DFT results

RPBE predicts that RuAl (CsCl prototype), Σ3 (111)[1-10] symmetric tilt grain boundary, Mn on Ru site (0.62 nm² per solute atom) (remark: not checked against measurements) has a segregation energy from a substitutional site in bulk RuAl (negative if bound) (most stable site) of -0.17 eV.
r2SCAN predicts that Mn substituting for Ru at the coincidence interface of RuAl(110) with N-terminated TiN(111) (substituting on the most open Ru site, one solute atom per 1.64 nm², matched at 13:21 surface cells, rotated by 11.3°, TiN strained by 1.7% and -1.2%) (remark: not checked against measurements; an idealized interface, with no sites tried inside the TiN) has a segregation energy from a substitutional site in bulk RuAl (negative if bound) of -0.17 eV.
RPBE gives S substituting for Ru at the metastable form of the coincidence interface of RuAl(110) with O-terminated α-quartz SiO2(0001) (one impurity atom per 1.26 nm², near-coincidence match of 10:6 surface cells, in-plane rotation 0°, misfit accommodated by straining SiO2 1.1% and -1%) (remark: not checked against measurements; an idealized interface, with no sites tried inside the SiO2; the partner has distorted; the clean interface may be only metastable; a lower, rearranged form isn't counted; the host has moments that may be an artifact; the interface was relaxed in a higher electronic state) a segregation energy from a substitutional site in bulk RuAl (negative if bound) (most stable site) of -3.99 eV.